| crystal | system | method | remark | atoms-in-molecules (AIM) charge on helium [e] | max. atomic displ. (host atoms) [angstrom] | strain energy E_strain of the host glass [eV] |
|---|---|---|---|---|---|---|
| amorphous Si40C44H60 (SiC:H, [H] = 42 at.%) | one He atom, saddle-point configuration at one amorphous cell's bottleneck, nearest atom 1.22 Å from the bottleneck center in the gas-free matrix, minimum penetrant–matrix distance He–H 2.04 Å | r2SCAN+rVV10 | the glass is a bond-switching model | -0.03 | 0.99 | 0.09 |